Computed values

α-cristobalite SiO$_{2}$(101) with single silanols (one OH per surface Si) at 4.9 per nm², reaction O-InMe2* + NH3 → O-InMe(NH2)* + CH4 (co-reactant's ligand exchange; following O-H* + InMe3 → O-InMe2* + CH4; the grafted In is bonded to one O and one OH of the surface), in-plane supercell area 1.63 nm² by transition-state theory on r²SCAN+rVV10 (remark: this method missed its lab check on barriers) => log10(k/s⁻¹) from the adsorbed state at 400 °C 4.7